Q: What does r2SCAN+rVV10 give for bare Mo(110) following fluorine adsorption, 1.2 × 10¹⁴ cm⁻² F added (surface area of 0.84 nm² per cell) (remark: from a provisional projection)?
A: The ICOHP_avg,before of retained Mo–Mo back bonds for surface Mo that ends up bonded to 1 added F is -2.27 eV and the avg. ICOHP (Mo–Mo back bonds, intact), after modification, surface Mo bound to 1 added F is -2.12 eV.